Simulation summary

Formula, Space group, Functional, Computed band-gap energy [eV]
Cs2N2F, C2/m, r2SCAN+rVV10, 0.00